Simulation summary

| Crystal | Symmetry | Case | Method | Remark | Result |
|---|---|---|---|---|---|
| N dopant at the O site of amorphous Ga-Zn-O with cation ratio Ga:Zn = 2:1 | - | at an O site with original Ga–O bond lengths of 1.84, 1.86 and 1.89 Å, E_F at the CBM, referenced to ½N₂ and ½O₂ | HISS | a learned potential made the glass; not checked against measurements, and a related check on crystals missed; a single hole may be bound too weakly; one site in one model | formation energy in charge state 0 4.61 eV |
| thermal ALD of Rh on Rh(111) from Rh(acac)(CO)2, then O2, then NH3 | - | doses: 10 Pa for 2 s then 100 Pa for 10 s then 100 Pa for 10 s, with 5 s purges, acac: acetylacetonate | a mean-field microkinetic model on RPBE//rev-vdW-DF2 (worse than guessing on published processes) | this model missed its lab check; depends on steps whose barriers are unknown; the model has no sink for the precursor's carbon, so any that stays limits growth; self-limited growth; the outcome rests on a by-product's vapour pressure, which is very unsure | net GPC (Rh, 400 °C) 0.79 atoms/nm² |
| the gas-phase dissociative ionization e⁻ + W(NtBu)2 → W(NtBu)⁺ + NtBu + 2 e⁻ | - | - | r²SCAN-D4//ωB97X-D3(BJ) | not checked against measurements | 0 K thermochemical limit for the reaction 11.74 eV |
| pristine Ru(0001) | - | bis(ethylcyclopentadienyl)ruthenium adsorbed on a full inhibitor layer of methoxytrimethylsilane (bound by SiMe3(OMe) → SiC4H11O* + ½ H2; 2.5 per nm²), less one molecule per cell,, surface cell area 1.57 nm² | transition-state theory on r²SCAN+rVV10 | not checked against measurements; with estimated vibrations | Arrhenius activation energy of molecular desorption at 250 °C 0.99 eV; log10 of the prefactor of molecular desorption in s⁻¹ at 250 °C 18.2; log10 of the rate constant for non-dissociative desorption in s⁻¹ at 150 °C 6.4; log10 of the rate constant for non-dissociative desorption in s⁻¹ at 250 °C 8.7; log10 of the rate constant for non-dissociative desorption in s⁻¹ at 350 °C 10.2 |
| cubic W | Im3̄m, no. 229 | stretched along [211], otherwise unconstrained | r2SCAN | not checked against measurements | critical engineering strain ε_c at peak tensile stress 16.2 % |
| α-quartz SiO₂ | P3₂21, no. 154 | Fe at the Si position (Fe_Si), net spin moment: 4 μB for charge 0, 5 μB for charge -1, metastable defect configuration for charge -1 | DD-r²SCAN | the carrier changes its orbital on the way; from an extrapolated curve; such barriers missed their lab check, and real ones can be far lower | classical barrier for hole capture at charge state -1 (configuration-coordinate diagram) 0.90 eV |
| monoclinic OsSi₂ | C2/m, no. 12 | r2SCAN-relaxed structure, b < c < a | r²SCAN + Boltzmann transport with a constant mean free path | this method missed its lab check; it has a gap, or nearly one, in some functional, so may be no metal; a component's sign depends on the scattering that is assumed; the bands' parts of the mean Hall coefficient nearly cancel, so unequal scattering could change even its sign; so anisotropic that a polycrystal's value can lie far from the mean | low-field ordinary Hall constant at 295 K, averaged over field directions (positive if hole-like) -1.20 ×10⁻¹⁰ m³/C |
| wurtzite AlN | P6₃mc, no. 186 | N-vacancy-assisted migration of N-site P, path: the lowest for long-range travel within one plane, charge +1 | HSE06 | a rival form or path lies close; not checked against measurements | lowest principal component of the activation elastic dipole tensor, transition state minus the orientation average of the ground state (positive if the crystal expands) -1.9 eV; middle principal value of the elastic dipole difference between the transition state and the orientational average of the ground state, positive for expansion 1.0 eV; highest principal value of the activation elastic dipole tensor (saddle point minus orientation-averaged ground state, positive for expansion) 18.2 eV |